First-principles data

HSE06-D3(BJ) on r2SCAN+rVV10 geometries gives a bilayer of MoSiGeN4 (N-Ge-N-Mo-N-Si-N from the bottom) on WSi2N4 in AbBcBbA AbBcBbA stacking (sites lettered from the bottom, anions in capitals, strained to a common lattice) (remark: not checked against measurements; sensitive to the layer spacing, which this method didn't relax) a relative energy with respect to AbBcBbA BcCaCcB stacking of 95.89 meV per unit cell.